First-principles data

Calculations on rhombohedral KLaSTe in R3m, no. 160 with r2SCAN yield a formation energy of -2.0 eV/atom. Calculations on tetragonal YRu2In2C in P4/mmm, no. 123 with r2SCAN yield a formation energy of -0.2 eV/atom. Calculations on trigonal CsGeSb in P3m1, no. 156 with PBEsol yield a formation energy of -0.3 eV/atom. With PET-OMat-S (machine-learned potential), we obtain for cubic VIrSi in F-43m, no. 216 a formation energy of -0.6 eV/atom. Calculations on orthorhombic Na2CdBr4 in Cmmm, no. 65 with r²SCAN+D4 yield a formation energy of -1.6 eV/atom. With r²SCAN+rVV10, we obtain for trigonal HfPt2S2Se4 in P3m1, no. 156 (remark: doubtful: it includes the strain energy of another functional's geometry) a formation energy of -0.9 eV/atom. Calculations on trigonal ordered Sr0.5Ca0.5ZnSi in P-3m1, no. 164 with PBEsol yield a formation energy of -0.5 eV/atom. With r2SCAN, we obtain for monoclinic ordered MgS0.25Se0.75 in Cm, no. 8 a formation energy of -1.5 eV/atom. With PBEsol, we obtain for Mg4HgSeTe4 in Imm2 a formation energy of -0.7 eV/atom. With LDA, we obtain for As2Sb2S3 in R-3m a formation energy of -0.1 eV/atom. With SevenNet-l3i5 (machine-learned potential), we obtain for monoclinic Na2SnZrSe3S in Pm, no. 6 a formation energy of -1.1 eV/atom. Calculations on Hf6Se5S in P-62m with HSE06 yield a formation energy of -1.3 eV/atom. Calculations on orthorhombic AlBP2 in Pmn2_1, no. 31 with r²SCAN+D3(BJ)+SOC yield a formation energy of -0.4 eV/atom. Calculations on trigonal CaMg2P2O8 in P-3, no. 147 with HSE06 yield a formation energy of -2.8 eV/atom. Calculations on rhombohedral LiNbSO6 in R3, no. 146 with r2SCAN (remark: doubtful: two programs disagree under PBEsol) yield a formation energy of -1.8 eV/atom. Calculations on CaO4Br2 in Ccce with r²SCAN+rVV10 (remark: doubtful: it includes the strain energy of another functional's geometry) yield a formation energy of -1.0 eV/atom.